transition-state theory on optB88-vdW//r²SCAN+rVV10 run on a-Si3N4 with 4.3 NH2/nm² and 4.3 NH/nm², MoCl5 adsorbed on a full inhibitor layer of octylphosphonic acid (bound by OctPO3H2 + NH2* → PC8H18O3* + NH3; 4.3 per nm²), less one molecule per cell,, A = 1.16 nm² per cell (remark: not checked against measurements; one patch of a glass that a learned potential made; the reference layer relaxed to a lower form; the slab has a lower form; with estimated vibrations) finished: base-10 logarithm of the rate constant for desorption of the intact molecule in s⁻¹ at 250 °C = 11.1, base-10 logarithm of the rate constant for desorption of the intact molecule in s⁻¹ at 400 °C = 12.3, base-10 logarithm of the rate constant for desorption of the intact molecule in s⁻¹ at 550 °C = 13.1
PBE0-D3(BJ)//ωB97X-D3(BJ) run on the gas-phase ion-pair formation e⁻ + Al(EtCp)Me2 → AlMe2⁺ + EtCp⁻ + e⁻ (remark: not checked against measurements) finished: thermochemical onset at 0 K = 7.85 eV
B3LYP-D4/C-PCM run on eighth transition state in the aqueous cleavage of the Si-N bond of Si(NH2)2F-NHSiH3 (a cluster model of silicon nitride) by H2O2 (keeping its O-O bond), 3 further explicit waters, etchant at 1 mol/L, associative path; at this point: Si-N breaks finished: internuclear distance of the scissile Si–N bond to the leaving group = 2.949 Å, imaginary frequency magnitude = 40 cm-1
RPBE run on Ag at the Σ13 (510)[001] symmetric tilt grain boundary in bcc Mo, one solute atom per 0.76 nm² (remark: only its sign in r2SCAN was checked against measurements) finished: ΔW_sep per solute atom (Rice-Wang), solute at the most stable site of either fracture surface, negative for embrittlement = -1.49 eV
transition-state theory on rev-vdW-DF2//r²SCAN+rVV10 run on disordered RuO2 layer on Ru(0001), with 3.8 OH per nm² (a model of ruthenium's native oxide), reaction O-H* + MoF6 → O-MoF5* + HF, 1.57 nm² cell, gas at 10 Pa (remark: this method missed its lab check on sticking probabilities; a higher saddle may lie on the way; a structure isn't fully relaxed; its electronic state is in doubt; one patch of a glass that a learned potential made; the reference surface relaxed to a lower form) finished: log10(net TOF / s⁻¹) at 150 °C, without competing reactions = 4.2, log10(net TOF / s⁻¹) at 250 °C, without competing reactions = 4.2, log10(net TOF / s⁻¹) at 350 °C, without competing reactions = 4.2, log10(net TOF / s⁻¹) at 450 °C, without competing reactions = 4.1
r²SCAN molecular dynamics run on initially bare Cu(111), after adding 9.1 Cl per nm², one impact of a neutral 25 eV Ar atom, incident along the normal, on a line that passes 0.30 Å from Cu 0.5 Å below the top and 1.30 Å from Cu 2.5 Å below the top, slab at 0 K, at the moment of the greatest force on the projectile (remark: one trajectory, not a mean) finished: total force on the impinging particle = 67.6 eV/Å, rNN(projectile–Cu) = 1.39 Å, projectile depth d below the host's uppermost atom (d < 0 above it) = -0.73 Å, kinetic energy (KE) of the impinging particle = 2.46 eV
B2GP-PLYP-D3(BJ)//ωB97X-D3(BJ) run on dissociative (e,2e) reaction of gas-phase HCOOH leading to neutral O2CH and the H⁺ ion, parent molecule: formic acid (remark: this method's mean absolute error is over its lab check's limit) finished: thermochemical onset at 0 K = 18.36 eV
HSE06 run on (411) twin boundary in rutile TiO2 (remark: not checked against measurements; may depend on the cell's size; a lower structure may exist; the cut leaves faces that lie above the crystal's plain ones; the boundary is a wide layer) finished: work of separation = 1.24 J m⁻²
DD-RSH-CAM run on cubic dysprosium oxide, Cu at an interstitial site (remark: a lower state may be missing; the carriers may be the host's own; a charge may not be stable; a further charge may be stable; this method missed its lab check) finished: lowest stable charge state = -1 e
LAK on r²SCAN geometries run on Ti-doped ZnO (P63mc, 2.78% of Zn sites substituted, 1.2×10²¹ cm⁻³), periodic dopants in the neutral charge state, lattice vectors of the r2SCAN-relaxed undoped host, spin-orbit effects omitted (remark: not checked against measurements) finished: band velocity at the Fermi surface normalized to the undoped band's (corrected for the dopant array's band folding) = 0.94, Bloch spectral weight of the unfolded band at the Fermi level EF = 83 %, Ti-projected weight of the band at EF = 9.9 %, site-projected band weight at the Fermi surface (replaced atom, before doping) = 1.2 %
ωB97M-V/C-PCM//B3LYP-D4 with no outer waters run on the aqueous equilibrium [Ge(H3SiO4)(OH)3] + H4SiO4 ⇌ [Ge(H3SiO4)2(OH)2] + H2O, ligand, in any protonation state: silicate (remark: not checked against measurements, and ωB97M-V/SMD's mean absolute error on binding constants is 8.1 log units) finished: log_10 K (25 °C) = 0.8
r²SCAN+rVV10 run on Hf0.5Zr0.5O2:Ca (Pca2₁, 3.12% cation-site substitution, 1.56% of O sites vacant for charge balance), ε_biax = +2%, (111) film, one Zr16Hf15CaO63 SQS, monodomain, axes: 1 long, 3 along P (P = 0 in fluorite) (remark: not checked against measurements) finished: e33 piezoelectric coefficient = -1.20 C m⁻², e31 piezoelectric coefficient = -1.81 C m⁻², e32 piezoelectric coefficient = -1.75 C m⁻², e15 piezoelectric coefficient = -0.29 C m⁻², e24 piezoelectric coefficient = 0.72 C m⁻²